DFT results

Formula & Space group & Case & Method & Result & observed \\
\hline
Fe1 W5 & #123 & - & HSE06 & magnetic moment 0.43 μ_B/atom & - \\
Ir4 N1 & #221 & - & LAK & formation energy from the elements 0.84 eV per atom & - \\
Ge2 S1 Te1 & #8 & - & PBEsol & min. Te–1NN distance 2.797 Å & - \\
Al4 As4 In1 Sb1 & #44 & - & PBE0+SOC & computed direct band gap 2.137 eV & - \\
tetragonal YOF & #129 & applied [110]–[001] shear of +1.5% & HLE16 & direction-averaged optical dielectric constant 3.009; static refractive index n(0) averaged over directions 1.734 & unstrained YOF (tetragonal, P4/nmm): refractive index = 1.728 (at 589 nm, middle principal value) \\
Ga1 Gd1 Ir3 Y1 & #160 & at a pressure of 8 GPa & HSE06 & computed energy gap 0.00 eV & - \\
Hf2PtS6 & P-3m1 & - & LDA & CBM effective mass 0.54 m0 & - \\
perovskite-type SmRh$_3$B & - & - & PBEsol & computed energy gap 0.00 eV & - \\